Calculations on SrFe2O4 (No. 216) (transition: Curie) with r²SCAN linear response, Monte Carlo yield a Curie temperature from linear-response exchange parameters of 1306 K. With G₀W₀@r²SCAN, we obtain for calomel (HgCl) (start: r²SCAN) a lowest direct QP gap from one-shot GW starting from r2SCAN of 4.52 eV and an offset of the smallest direct gap above the band gap in G0W0 starting from r2SCAN of 0.54 eV. Calculations on Cs3LaCl6 (No. 225) with r²SCAN0 yield a volume per atom of 43.7 Å3/atom. With r2SCAN meta-GGA, we obtain for Nb2V3Ir (No. 194) an E_f of -0.37 eV per atom.